Simulation summary

tetragonal ordered Mg0.6Hg0.4Te (I-4m2); HSE06 with spin-orbit coupling where it matters, at 300 K; valence-band DOS effective mass m_d* from HSE06: 0.67 m_e
hexagonal Zn2CuCa2P3 (P6_3/mmc); HSE06 with spin-orbit coupling where it matters, at 300 K; valence-band DOS effective mass m_d* from HSE06: 0.56 m_e
rhombohedral IrAgS2 (R-3m); HSE06 with spin-orbit coupling where it matters, at 300 K; valence-band DOS effective mass m_d* from HSE06: 3.59 m_e
tetragonal Ga4GeSb2Te (I-42m); HSE06 with spin-orbit coupling where it matters, at 300 K; valence-band DOS effective mass m_d* from HSE06: 0.28 m_e